First-principles data

| Crystal | Case | Method | Remark | Quadrupole coupling eQVzz/h of ¹²¹Sb [MHz] | Net spin on the atom (in its Voronoi cell) [electrons] |
|---|---|---|---|---|---|
| sapphire (alumina) | Sb incorporated on the Al sublattice (Sb_Al), charge +1, spin 1/2, about C3 symmetry, nucleus: Sb with 6 O at 2.03 to 2.11 Å, part of the defect and with the most spin | r2SCAN on HSE06 geometries | this charge is never the stable one | 11.2 | 0.335 |
| silicon (Si) | Sb-vacancy complex (Sb_Si–V_Si), charge -2, spin 1/2, about D3d symmetry, nucleus: Sb with 6 Si at 2.82 to 2.83 Å, part of the defect, 2.82 Å from the atom with the most spin | r2SCAN on HSE06 geometries | probably depends on the cell's size; sensitive to the k-mesh | -156 | 0.061 |